DFT results

According to RPBE, GeAs2S2Te2 [I-4m2] (remark: doubtful) has a density of states within about 0.2 eV of the Fermi level of 0.321 states/eV per atom.